Calculated properties

Compound; Space group; Case; Theory; Result
HfPoSe4; P2/m; -; r2SCAN+rVV10; heat of formation -0.81 eV atom⁻¹
NbFeIrNi; Pmmm; spins parallel; PBEsol; "cell length a 3.691 Å; cell length b 3.722 Å; c 3.779 Å; calculated density 12.79 g/cm3; mean nearest-neighbor separation 2.621 Å"
V6O; P-31m; -; PBEsol+DMFT; "max. long-lived d moment (PM state) 0.335 Bohr magnetons; max. d-shell μ_inst 1.937 Bohr magnetons; quasiparticle mass enhancement factor m*/mb 1.417"
Si2PN3; P21; -; r2SCAN; average Si-site bond length (3 nearest neighbors) 1.795 Å